First-principles data

The removal of one surface atom as SiCl4(g) on CoSi2(111) with Si–Co–Si trilayer termination and 3.6 Cl atoms nm⁻² adsorbed on the initially clean surface (surface area of 1.10 nm² per cell) was studied in rev-vdW-DF2//r2SCAN+rVV10 (remark: not checked against measurements; an upper bound), where its energy required for removal at the least strongly held site found, any ligands being taken from the surface equals 2.66 eV. Within ωB97M-V/SMD//B3LYP-D4, the aqueous cleavage of the Ti-N bond of Ti(OOH)(OH)2-NHTi(OH)3 (a cluster model of titanium nitride in peroxide) by HF with H3O⁺ (3 additional explicit water molecules, 1 M preassociated etchant, incoming ligand binds to the metal first) (remark: this method missed its lab check; the metal has fewer neighbors than in many solids, so may react far more easily than its film; the metal may hold too few waters; ωB97M-V's barriers on metals are below measured ones; forms with a further bridge, which can be much lower, were left out) is found to have an effective activation Gibbs energy at 25 °C (maximum rise above the lowest preceding minimum, reactants included) of 31.9 kJ mol⁻¹ and a log10 of the pseudo-first-order Eyring rate constant per bond in s⁻¹ at 25 °C and 1 mol/L preassociated etchant of 7.2. Within PBEsol + non-self-consistent spin-orbit coupling on rescaled r2SCAN geometries, a freestanding 1.62 nm thick membrane with (10-10) surface orientation, made of niobium disilicide (P6222) (23 atomic planes thick, silicon outermost on each side, initially 0.66 Å from the silicon plane beneath, conduction along [0001] at 300 K) (remark: not checked against measurements) is found to have a ballistic conductance per unit width at E − EF = -0.2 eV of 4.68 G₀/nm, a ballistic conductance per unit width at E − EF = -0.1 eV of 4.56 G₀/nm, a ballistic conductance per unit width at E − EF = +0.1 eV of 5.13 G₀/nm and a ballistic conductance per unit width at E − EF = +0.2 eV of 4.43 G₀/nm. A surface In atom (bonded to 3 As, and to C of the adsorbate; 0.1 Å below the adsorbate-free surface's top heavy atom) beside the adsorbed product of the step ZnEt2 → ZnEt* + Et* on clean (110) surface of InAs (coverage = 0.64/nm2) was studied in PBEsol ΔSCF on r2SCAN+rVV10 geometries (remark: its lab check passed, but had no case like this; its calibration, in a metal, may not carry over; the product may have lower forms), where its EB(In 3d5/2) (adsorbate-free surface E_vac = 0, calibrated to one experimental line) equals 448.70 eV. Within collision-limit rate theory on PW6B95-D3(BJ)//ωB97X-D3(BJ), the gas-phase ligand-exchange reaction HfHCl3 + AlH3 → HfH2Cl2 + AlH2Cl (remark: not checked against measurements; no saddle was found, and the real rate may be far lower; the pair may be trapped as a complex) is found to have a log10 of an upper bound on the high-pressure-limit rate coefficient in cm³ molecule⁻¹ s⁻¹ at 100 °C of -15.3, a log10 of an upper bound on the high-pressure-limit rate coefficient in cm³ molecule⁻¹ s⁻¹ at 200 °C of -13.8, a log10 of an upper bound on the high-pressure-limit rate coefficient in cm³ molecule⁻¹ s⁻¹ at 300 °C of -12.8 and a log10 of an upper bound on the high-pressure-limit rate coefficient in cm³ molecule⁻¹ s⁻¹ at 400 °C of -12.0. Within G0W0@ωB97X-D3(BJ)//ωB97X-D3(BJ), gaseous GaMe(NiPr2) (name: (diisopropylamido)(methyl)gallium) (remark: not checked against measurements) is found to have a binding energy of occupied level 1 counted down from the HOMO, degenerate levels counted once of 7.2 eV, a binding energy of occupied level 2 counted down from the HOMO, degenerate levels counted once of 8.0 eV, a binding energy of occupied level 3 counted down from the HOMO, degenerate levels counted once of 10.0 eV, a binding energy of occupied level 4 counted down from the HOMO, degenerate levels counted once of 10.4 eV, a binding energy of occupied level 5 counted down from the HOMO, degenerate levels counted once of 11.6 eV and a binding energy of occupied level 6 counted down from the HOMO, degenerate levels counted once of 12.0 eV. Within PBEsol on rescaled r2SCAN geometries, S trapped at a vacancy of Al in PtAl2 (Fm-3m) (S next to 4 Pt and 6 Al, including the vacancy's formation, S taken from S2 gas, removed Al referred to the pure element) (remark: not checked against measurements) is found to have a dissolution energy neglecting zero-point vibrations of 0.51 eV and an impurity solution energy after r2SCAN zero-point correction of 0.52 eV. Within rev-vdW-DF2//r2SCAN+rVV10, the etch step (*O)3SiF + CHF3(g) → (*O)2SiF2 + *OCHF2 (CHF3 breaking the Si-O back bond) on amorphous SiO2 surface with 4.1 fluorine atoms per square nanometer (cleavage of the 1.64 Å bond of the Si initially coordinated by F at 1.56 Å and O at 1.61, 1.62 and 1.64 Å, cell area 1.45 nm²) (remark: not checked against measurements; one patch of a glass that a learned potential made; one site of one small amorphous model; the surface is metastable, as it has a lower form) is found to have an E_ads of the reactant (negative if bound) of -0.33 eV, an energy of reaction (infinitely separated reactants to product) of -1.30 eV and a ΔEr for the best of the sites examined (separated reactants to product) of -1.35 eV. The recoil ejection of HfCl from the surface of rearranged form of bare monoclinic HfO2(001), then modified (O replaced by 2 Cl: 5.7 per nm²) (kick along the outward normal to the group HfCl as a whole, which has 2 Hf-O and 3 Hf-Cl bonds to the surface and whose Hf lies 2.26 Å below the highest atom, 1.06 nm² cell at 0 K, one trajectory after a recoil of 10.42 eV, the departing fragment being the kicked atoms with any ligands that hung on them, less any that have broken away) was studied in r2SCAN molecular dynamics (remark: may be off, as the trajectory didn't conserve energy well), where its restoring force on the departing fragment at 344.74 fs equals 2.67 eV/Å, its restoring force on the departing fragment at 553.18 fs equals -0.09 eV/Å, its restoring force on the departing fragment at 734.17 fs equals 0.59 eV/Å, its restoring force on the departing fragment at 863.11 fs equals -1.17 eV/Å and its restoring force on the departing fragment at 960.09 fs equals 3.11 eV/Å. Within r²SCAN, w-BeO:Mg with Mg at 41.7% of cation sites (stress-free, one Be28Mg20O48 SQS, homogeneous ferroelectric reversal along the path through the layered-hexagonal nonpolar reference) (remark: not checked against measurements) is found to have a ferroelectric switching barrier of 163.4 meV per formula unit and an E_reversed − E_initial (dopants fixed in place) of 3.5 meV per formula unit. Within PBEsol ΔSCF on r2SCAN+rVV10 geometries, a surface Zn atom (bonded to 3 O, and to O of the adsorbate; 1.5 Å below the adsorbate-free surface's top heavy atom) beside the adsorbed product of the step O-ZnMe* + H2O → O-Zn(OH)* + CH4 (earlier: ZnMe2 binds at O-H and loses Me as CH4) on hydroxylated (0001) slab of wurtzite ZnO (bridging OH: 5.6 nm⁻²) (coverage = 0.92/nm2) (remark: its lab check passed, but had no case like this; the slab has an unscreened polarization field; the slab's own field lowers the top's lines by roughly 0.2 eV against the substrate's; its calibration, in a metal, may not carry over; the product may have lower forms) is found to have an EB(Zn 2p3/2) (adsorbate-free surface E_vac = 0, calibrated to one experimental line) of 1024.10 eV. the reaction HfBr4(g) + 8 SiH2I2(g) → HfSi2(s) + 4 SiI4(g) + 2 SiBr2(g) + 8 H2(g) was studied in r2SCAN+rVV10//rev-vdW-DF2 (remark: this method missed its lab check, putting depositions too far uphill), where its E_elec(products) − E_elec(reactants) equals 4.06 eV, its ΔrG at 200 °C, pi = 1 bar for every gas equals 1.67 eV, its ΔrG at 300 °C, pi = 1 bar for every gas equals 1.23 eV and its ΔrG at 400 °C, pi = 1 bar for every gas equals 0.79 eV. Within r2SCAN on HSE06 geometries, manganese substituting for zirconium (Mn(Zr)) in monoclinic zirconia (P21/c) (charge +2, spin 1/2, about C1 symmetry, nucleus: O with 3 Zr at 2.06 to 2.14 Å, 5.3 Å from the atom with the most spin) (remark: the ground state is unsure; may be spin-contaminated; in a test radical the isotropic part was over 25% off the all-electron value) is found to have an a_iso(¹⁷O) of 14.0 MHz and an anisotropic ¹⁷O hyperfine coupling constant b (A∥ = a + 2b) of 14.1 MHz. A surface Ti atom (bonded to 5 N, and to Si of the adsorbate; 0.1 Å below the adsorbate-free surface's top heavy atom; one of 2 alike) beside the adsorbed product of the step SiCl3* → SiCl2* + Cl* (earlier: Si2Cl6 dissociates at its bond to SiCl3; SiCl3 = trichlorosilyl) on clean (100) surface of TiN (coverage = 0.86/nm2) was studied in r2SCAN on r2SCAN+rVV10 geometries (remark: the program warned about the relaxation's electronic state; the product may have lower forms), where its ground-state q_Bader(Ti) equals 1.76 e, its final-state partial charge on Ti from Bader analysis, including the charge of the core hole equals 1.38 e and its range (max − min) of Ti 2p3/2 shifts over like atoms in the initial-state approximation equals 0.10 eV. Within r2SCAN on HSE06 geometries, a complex of iron substituting for gallium and carbon substituting for oxygen (Fe(Ga)–C(O)) in monoclinic gallium oxide (charge +3, spin 2, on the Ga site with 6 O at a mean 2.00 Å and the O site with 3 Ga at a mean 1.87 Å, about Cs symmetry, nucleus: O with 1 C at 1.29 Å and 1 Ga at 1.96 Å, 2.71 Å from the atom with the most spin, mean of 2 alike) (remark: in a test radical the isotropic part was over 25% off the all-electron value) is found to have an a_iso(¹⁷O) of -3.52 MHz and an anisotropic ¹⁷O hyperfine coupling constant b (A∥ = a + 2b) of -1.44 MHz. A C atom (bonded to 1 N at 1.62 Å and 4 Si at 1.84 to 1.88 Å; bonded to the added N; 1.7 Å into the 4H-SiC from the interface at the Si face (0001) of 4H-SiC) at a C dangling bond (backed by three Si, a C adatom over a second-layer C) with N in place of the C (charge +2; 0.1 Å into the 4H-SiC from the interface at the Si face (0001) of 4H-SiC) in a stack of SiO2 on the polar faces of 4H-SiC was studied in r2SCAN ΔSCF on HSE06 geometries (remark: atoms' shifts narrowly missed their lab check; one small model of the interface), where its C 1s XPS peak shift toward higher binding energy relative to the mean line inside defect-free 4H-SiC equals 2.36 eV.